Calculated properties

CuTaO$_3$ (space group C2/m, no. 12) by a search for hops corrected in HSE06 (with a learned potential, which alone relaxed some or all structures) (remark: here with no correction for the supercell's size) -> V_O hopping barrier E$_{mig}$ for the easiest percolating pathway at the HSE06 level 1.43 eV
CuAs2O6 (space group C2/m) by HSE06 (on a learned potential's structures, which DFT didn't relax again where its forces were small, with any size correction from that potential's own relaxations, and in HSE06's lattice) -> V_O hopping barrier E$_{mig}$ for the easiest percolating pathway at the HSE06 level 1.67 eV
ZrMoO$_4$ (space group I4$_1$/amd, no. 141) by a search for hops corrected in HSE06 (with a learned potential, which alone relaxed some or all structures) (remark: here with no correction for the supercell's size) -> V_O hopping barrier E$_{mig}$ for the easiest percolating pathway at the HSE06 level 0.08 eV
wolframite-type InVO$_4$ by HSE06 (on a learned potential's structures, which DFT didn't relax again where its forces were small, with any size correction from that potential's own relaxations, and in HSE06's lattice) (remark: here with no correction for the supercell's size) -> V_O hopping barrier E$_{mig}$ for the easiest percolating pathway at the HSE06 level 0.78 eV
Gd$_3$CuO$_6$ (space group P$\bar{1}$, no. 2) by HSE06 (on a learned potential's structures, which DFT didn't relax again where its forces were small, with any size correction from that potential's own relaxations, and in HSE06's lattice) (remark: here with no correction for the supercell's size) -> V_O hopping barrier E$_{mig}$ for the easiest percolating pathway at the HSE06 level 1.20 eV
fergusonite SmNbO$_4$ by a search for hops corrected in HSE06 (with a learned potential, which alone relaxed some or all structures) (remark: here with no correction for the supercell's size) -> V_O hopping barrier E$_{mig}$ for the easiest percolating pathway at the HSE06 level 0.71 eV
CsDyO2 (space group P63/mmc) by a search for hops corrected in HSE06 (with a learned potential, which alone relaxed some or all structures) -> V_O hopping barrier E$_{mig}$ for the easiest percolating pathway at the HSE06 level 0.88 eV
Bi$_6$IrO$_{12}$ (space group R$\bar{3}$, no. 148) by a search for hops corrected in HSE06 (with a learned potential, which alone relaxed some or all structures) (remark: here with no correction for the supercell's size) -> V_O hopping barrier E$_{mig}$ for the easiest percolating pathway at the HSE06 level 0.89 eV
MnTaO$_4$ (space group P$\bar{1}$, no. 2) by a search for hops corrected in HSE06 (with a learned potential, which alone relaxed some or all structures) (remark: here with no correction for the supercell's size) -> V_O hopping barrier E$_{mig}$ for the easiest percolating pathway at the HSE06 level 1.66 eV
La$_2$MgTiO$_6$ (space group P2$_1$/c, no. 14) by HSE06 (on a learned potential's structures, which DFT didn't relax again where its forces were small, with any size correction from that potential's own relaxations, and in HSE06's lattice) (remark: here with no correction for the supercell's size) -> V_O hopping barrier E$_{mig}$ for the easiest percolating pathway at the HSE06 level 0.66 eV
CeHf$_7$O$_{16}$ (space group P1, no. 1) by HSE06 (on a learned potential's structures, which DFT didn't relax again where its forces were small, with any size correction from that potential's own relaxations, and in HSE06's lattice) (remark: here with no correction for the supercell's size) -> V_O hopping barrier E$_{mig}$ for the easiest percolating pathway at the HSE06 level 0.99 eV
CdTiO$_3$ (space group Pna2$_1$, no. 33) by HSE06 (on a learned potential's structures, which DFT didn't relax again where its forces were small, with any size correction from that potential's own relaxations, and in HSE06's lattice) (remark: here with no correction for the supercell's size) -> V_O hopping barrier E$_{mig}$ for the easiest percolating pathway at the HSE06 level 0.35 eV